Computed values

compound & symmetry & system & method & remark & result \\
\hline
α-cristobalite SiO$_{2}$(101) with 4.9 Si-H sites per nm² & - & O atom (in HO2; bonded to O, and to Si of the surface) of reacted O2 (turned into HO2 (with H from the slab, on Si)), coverage 0.61 per nm² & r2SCAN+rVV10 & other products may be lower & oxygen–oxygen bond length 1.47 Å; bond length between adsorbate O and surface Si 1.65 Å; height z (z = 0 at the top heavy atom of the adsorbate-free surface) 1.5 Å \\
hydroxylated β-Ga$_{2}$O$_{3}$(010) at a terminal OH coverage of 5.8 nm⁻² and a bridging OH coverage of 5.8 nm⁻² & - & O atom (in C2H6GaO3; bonded to O and C) of the adsorbed product of the step O-GaMe2* + O3 → O-GaMe(OOOMe)* (earlier: GaMe3 binds at O-H and loses Me as CH4), coverage 0.73 per nm² & r2SCAN+rVV10 & the product may have lower forms & oxygen–oxygen bond length 1.41 Å; O-C bond distance 1.43 Å; height z (z = 0 at the top heavy atom of the adsorbate-free surface) 1.9 Å \\
hydroxylated hexagonal La2O3(0001), with 10.0 OH per nm² & - & surface O atom (bonded to O and 5 La; 3.4 Å below the adsorbate-free surface's top heavy atom) beside reacted Cl2 (split into 2 × Cl (on La)), coverage 0.83 per nm² & r2SCAN+rVV10 & one of several forms of this termination; the surface is metastable, as it has a lower form; other products may be lower & oxygen–oxygen bond length 1.47 Å; length of the shortest oxygen–lanthanum bond 2.57 Å; O-La bond length (max) 3.07 Å \\
adsorbate-free (100) surface of Si$_{0.5}$Ge$_{0.5}$ with p(2×2)-ordered tilted dimers & - & O atom (bonded to O, and to Si of the surface) of intact adsorbed O2, coverage 0.82 per nm² & r2SCAN+rVV10 & one random arrangement of the alloy; at best metastable, as a reacted form is lower & oxygen–oxygen bond length 1.49 Å; bond length between adsorbate O and surface Si 1.71 Å; height z (z = 0 at the top heavy atom of the adsorbate-free surface) 1.1 Å \\
bare monoclinic HfO2(001) & - & O atom (bonded to O, and to O of the surface) of intact adsorbed O3, coverage 0.95 per nm² & r2SCAN+rVV10 & the surface is metastable, as it has a lower form; at best metastable, as a reacted form is lower; a bond of the surface opens & oxygen–oxygen bond length 1.32 Å; adsorbate–surface O–O bond length 1.47 Å; height z (z = 0 at the top heavy atom of the adsorbate-free surface) 1.1 Å \\
cubic Y2O3 & Ia-3 & interstitial O next to interstitial O, charge 0, C1 symmetry & RPBE at r2SCAN's lattice & - & shortest O–O bond length at the defect 1.483 Å; O–O distance, 2nd shortest at the defect 1.491 Å \\